Calculated properties

r2SCAN with semicore states predicts that a Zn atom (bonded to 5 O at 2.02 to 2.18 Å) in amorphous-phase InGaZnO4 (quenched structure 5, no defects) (remark: such values missed their lab check; a learned potential made the glass) has a zinc-67 quadrupolar coupling C_Q of 22.0 MHz.